Calculated properties

W4S7Te (No. 8) was studied in PBE+D3(BJ), where its effective mass of electrons equals 0.54 mₑ.